DFT results

Cd2PbRbCsSe4 (Cm, No. 8); GGA-PBEsol; ΔH_mix relative to Rb2PbCd2Se4 (C2/m) and Cs2PbCd2Se4 (C2/m) 1.556 meV/atom